First-principles data

Q: What does Meep, on r2SCAN with the gap of HSE06 give for spinel HgAl₂S₄?
A: The flat-lens zone efficiency η under 532 nm illumination is 75 %.

Q: What does Meep, on r2SCAN with the gap of HSE06 give for Tl2Ta3NbO11 in C2/c?
A: The flat-lens zone efficiency η under 532 nm illumination is 66 %.

Q: What does Meep, on r2SCAN with the gap of HSE06 give for SrGe7N10 in Pc?
A: The flat-lens zone efficiency η under 532 nm illumination is 33 %.

Task: estimate the Meep, on r2SCAN with the gap of HSE06 result for Zn₃TiGe₂N₆ in Pna2₁.
Answer: flat-lens zone efficiency η under 532 nm illumination 55 %

Q: What does Meep, on r2SCAN with the gap of HSE06 give for La₃TiN₄F in I4/mcm?
A: The flat-lens zone efficiency η under 532 nm illumination is 75 %.

Q: What does Meep, on r2SCAN with the gap of HSE06 give for ZrNbO₃N in P1̄?
A: The flat-lens zone efficiency η under 532 nm illumination is 68 %.

Task: estimate the Meep, on r2SCAN with the gap of HSE06 result for WN₂ in Fd3̄m.
Answer: flat-lens zone efficiency η under 532 nm illumination 10 %

Q: What does Meep, on r2SCAN with the gap of HSE06 give for OI-TiO2 in Pbca?
A: The flat-lens zone efficiency η under 532 nm illumination is 68 %.